Calculated properties

- brownmillerite Sr2MnAlO5: PBE+U volume 13.2 Å3/atom
- Fe3Mn2Ni7 in Pmmm: MACE-MPA-0 (machine-learned potential) volume 11.5 Å3/atom